| formula | symmetry | theory | lattice parameter along the a axis [Å] | lattice constant b [Å] | c [Å] |
|---|---|---|---|---|---|
| Na2Li3Fe5O10 | P-1 | PBE+U | 5.240 | 6.202 | 6.877 |